180° wall with an (010) wall plane in the polar o-phase (Pca2_1) of Hf0.5Zr0.5O2, with the tetragonal pattern kept and the polar layers in register, cations ordered in planes that alternate along b; HSE06 on r2SCAN+rVV10 geometries (remark: not checked against measurements); wall energy: 324.3 mJ/m²; barrier for the whole wall to move one step (with oxygen staying in its cation tetrahedron): 45.9 mJ/m²
a stack of Al2O3 on Al0.25Ga0.75N(0001), interface 2, the N face, (000-1), of Al0.25Ga0.75N against Al2O3; r²SCAN (remark: one small model of the interface; the same calculation in HSE06 missed its lab check); valence band offset (VBM of Al0.25Ga0.75N less that of amorphous Al2O3): 0.76 eV; conduction band offset (CBM of amorphous Al2O3 less that of Al0.25Ga0.75N): 0.72 eV
(2×1) Si(001) with H termination everywhere else, band of the Ge-H stretch of GeH2 bonded to two Si (the higher in wavenumber of 2 such; one mode per cell) at the reacting site before the step Cl* + H* → HCl(g) (with both atoms from the first of two neighbouring top atoms that aren't dimerised (SiH-Cl and GeH-H); each site atom also has an outer H), 2.4 nm² cell; r2SCAN+rVV10; mean length of the stretching bonds: 1.527 Å; Cartesian force constant between the bond's two atoms (along the bond): 15.9 eV/Å²
fluorine–neon neutral-atom pair in isolation, lowest electronic state found, the interaction energy over the bare nuclei's repulsion; scalar-relativistic r2SCAN (remark: not checked against measurements); screening function (2.2 Å apart): 2.01e-05; screening function (2.4 Å apart): -2.73e-05
CaRu2Ge2 in I4/mmm, r2SCAN structure; LAK + Boltzmann transport with a constant mean free path (remark: not checked against measurements); transverse orbital magnetoresistance Δρ/ρ (averaged over three axes, with field times mean free path at 100 T nm): 1.4 %; transverse orbital magnetoresistance Δρ/ρ (averaged over three axes, with field times mean free path at 1000 T nm): 50 %; longitudinal orbital magnetoresistance Δρ/ρ (averaged over three axes, with field times mean free path at 100 T nm): 0.60 %; longitudinal orbital magnetoresistance Δρ/ρ (averaged over three axes, with field times mean free path at 1000 T nm): 9.3 %
Si–Si oxidation by HO2⁻(aq) in silicon modeled as the Si(SiH3)2(OH)-SiH3 cluster, 1 further explicit water, etchant at 1 mol/L, an alternative to the lowest path found, multistep oxidation; LC-ωPBE-D3(BJ)/SMD//B3LYP-D4 (remark: this method missed its lab check; the vibrations don't confirm a saddle; with so few waters the separated reactants lie too high, so the etchant seems too reactive); Gibbs energy barrier at 25 °C (largest rise from the reactants or any minimum reached first): 38.7 kJ/mol
cyclo[C(O)CH2CHCHCHCH2CH2CH]* + O* → cyclo[C(O)CH2CHCHCHCHCH2CH]* + OH* on Cu(111); RPBE//rev-vdW-DF2 (remark: not checked against measurements); reaction energy (each species adsorbed separately): -0.22 eV
Si-terminated C49-TiSi2(021) slab (cell edges a < c < b) with adsorbed CHCHCCHC; rev-vdW-DF2; shortest bond from adsorbate C to surface Si: 1.86 Å; shortest bond from adsorbate C to surface Ti: 2.17 Å; longest C-C bond length within the adsorbate: 1.47 Å; C-H bond length within the adsorbate: 1.10 Å